First-principles data

Compound & Symmetry & System & Functional & Remark & Result \\
\hline
alpha-GaN & - & S$_{N}$-Li$_{Ga}$ complex, charge +1, spin 1, about Cs symmetry, nucleus: Ga with 4 N at 1.92 to 1.98 Å, 1.98 Å from the atom with the most spin, mean of 2 alike & PBEsol on HSE06 geometries & the isotropic part lacks core polarization & isotropic hf interaction constant a of ⁶⁹Ga -35.9 MHz; b(⁶⁹Ga) (axial hf term, A∥ = a + 2b) 1.42 MHz \\
Si & P6$_{3}$/mmc & hexagonal-diamond structure, in shear on (0001) along [1-100], other stresses relaxed & PBEsol & not checked against measurements & shear strain (engineering) at peak stress 24.5 % \\
amorphous As2Se3 & - & reaction Se-Se + HCl → Se-Cl + H-Se of one molecule with one Se-Se bond, at one 2.33 Å bond picked as typical, with the attacked Se bonded to 1 Se and 1 As, and the leaving Se to 1 Se and 1 As at an angle of 108° to the bond & rev-vdW-DF2 on r2SCAN+rVV10 geometries & the same calculation in r2SCAN+rVV10 missed its lab check on reaction energies; a learned potential made the glass; includes a settling of the glass itself & reaction energy ΔE referenced to the isolated molecule and the bare glass, negative if favorable 0.07 eV \\
TiAl$_{3}$ & I4/mmm & He bound to the Al vacancy, energetically preferred site on the aluminum sublattice, helium adjacent to 4 Ti and 8 Al & r2SCAN+rVV10 on rescaled r2SCAN geometries & not checked against measurements & vacancy trapping energy of interstitial helium neglecting zero-point energy (positive when trapping is favorable) 2.58 eV; He–vacancy binding energy (relative to interstitial He, positive for attraction, with r2SCAN ZPE correction) 2.63 eV \\
gamma-InSe & R3m & interstitial Cr, with the pure elements as reservoirs & r2SCAN+rVV10 with HSE06 band edges & a lower state may be missing; not checked against measurements & midgap formation energy 0.89 eV; favoured charge state with the Fermi energy at the middle of the band gap 1 e \\
loss of one F atom from adsorbed RuOF$_{4}$ to the Ru(0001) surface, leaving RuOF$_{3}$* and F*, at a zinc precoverage of 15.7 atoms per nm² & - & 1.02 nm² surface supercell & harmonic transition-state theory on optB88-vdW//rev-vdW-DF2 & the same calculation in rev-vdW-DF2 missed its lab check on clean surfaces' barriers; the barrier may be far too high, as the path may not begin at the reactant's lowest pose; may be too fast, as any rise to the separated fragments isn't counted & log₁₀ of the surface reaction probability per collision from the gas phase at 300 °C 0.0 \\
gallium zinc oxide (amorphous, 5 Ga per 1 Zn) & - & Ga atom (bonded to 5 O; to 4 O without the defect; 3.47 Å from the defect) at an O vacancy holding one H (charge -1; as H on metal; the missing O was bonded to 3 Ga; nearest metals Ga at 1.8 Å, Ga at 1.8 Å, Ga at 1.9 Å, Zn at 3.6 Å and Ga at 3.6 Å) & r2SCAN & not checked against measurements; a learned potential made the glass; metals trap two of the electrons; without the cell's charged background, about 0.2 eV higher per unit of positive charge; with the core hole its sign may differ & initial-state Ga 1s core-level binding energy shift relative to the Ga average in the defect-free film -0.20 eV; initial-state chemical shift of the Ga 1s XPS binding energy from the same atom's defect-free value -0.22 eV \\
pristine p(2×2)-reconstructed Ge(100) with buckled dimers & - & C atom (bonded to 2 H, C and Al; one of 3 alike) of intact adsorbed AlEt3, areal coverage of 0.78 per square nanometer & r2SCAN ΔSCF on r2SCAN+rVV10 geometries & its lab check passed, but had no case like this; at best metastable, as a reacted form is lower & C 1s binding energy (referenced to the vacuum level of the adsorbate-free surface, calibrated to one measured line) 287.69 eV \\
the reaction RuCl4* + AlH3* → AlH3Cl* + RuCl3* on Al/Ru-terminated RuAl(110) & - & - & r2SCAN+rVV10//rev-vdW-DF2 & this method puts whole depositions too far uphill; the slab's lower magnetic state isn't used & reaction energy relative to isolated adsorbed species, without coadsorbate interactions 0.57 eV \\
indium gallium oxide (amorphous, 1 In per 2 Ga) & - & O atom (bonded to 2 In and 1 Ga; 2.62 Å from the defect) at an O vacancy holding one H (charge +1; as H on metal; the missing O was bonded to 1 In and 2 Ga; nearest metals Ga at 1.9 Å, In at 2.3 Å, Ga at 2.5 Å, Ga at 2.8 Å and Ga at 3.5 Å) & r2SCAN & not checked against measurements; a learned potential made the glass; without the cell's charged background, about 0.2 eV higher per unit of positive charge; with the core hole its sign may differ & initial-state O 1s core-level binding energy shift relative to the O average in the defect-free film -0.23 eV; initial-state chemical shift of the O 1s XPS binding energy from the same atom's defect-free value 0.08 eV \\
reaction Ta(NH2)Cp(CO)2* → TaCp(CO)2* + NH2* on N-terminated ε-TaN(10-11) & - & - & optB88-vdW//rev-vdW-DF2 & this method puts whole depositions too far uphill; a pose with a barely broken bond is lower & reaction energy relative to isolated adsorbed species, without coadsorbate interactions -0.73 eV \\
amorphous 2:1:3 indium-gallium-zinc oxide & - & H atom (neighbours In at 1.80 Å (which has 4 O), Zn at 2.02 Å (4 O), Zn at 2.21 Å (4 O); nearest O at 2.39 and 2.64 Å) at an O vacancy with one H 3.7 Å away (charge +1; as H on metal; the missing O was bonded to 3 In and 2 Zn; the metals nearest to the vacant site are Zn at 2.2 Å, In at 2.2 Å, In at 2.3 Å, In at 2.5 Å and Zn at 2.5 Å) & r2SCAN & such values missed their lab check, which had only other elements; a learned potential made the glass & ²H C_Q 0.054 MHz; η (EFG) 0.26 \\